| crystal | symmetry | theory | formation energy [eV/atom] |
|---|---|---|---|
| RbNaIn2Te4 | P4/nbm | r2SCAN | -0.81 |
| SrAu5 | P6/mmm | r2SCAN | -0.48 |